Calculated properties

| Compound | System | Functional | Remark | ¹⁷O quadrupole coupling constant (C_Q) [MHz] |
|---|---|---|---|---|
| amorphous multicomponent oxide with In, Ga and Zn cations in a mole ratio of 1:3:2 | O atom (bonded to 1 In, 1 Ga and 2 Zn; 2.87 Å from the defect) at an O vacancy holding one H (charge +1; as H on metal; the missing O was bonded to 2 Ga and 2 Zn; nearest metals Zn at 1.7 Å, Ga at 1.9 Å, Ga at 2.3 Å, Zn at 2.4 Å and Ga at 3.4 Å) | HSE06 on r2SCAN geometries | such values missed their lab check; a learned potential made the glass | -2.60 |